* amorphous InGaZnO4 (cooled at 3 K/ps), O atom (bonded to 1 In, 1 Ga and 2 Zn; 3.35 Å from the defect) at interstitial H (charge -1; as a hydroxyl; nearest metals Ga at 2.4 Å, Ga at 2.5 Å, Zn at 2.5 Å, Ga at 2.6 Å and In at 2.7 Å): LAK on r2SCAN geometries (remark: such values missed their lab check; a learned potential made the glass; metals trap two of the electrons, and in HSE06 such forms are almost never as stable as charge +1; includes a lasting rearrangement of the glass; the sign means little, as η is near 1) C_Q(¹⁷O) -2.13 MHz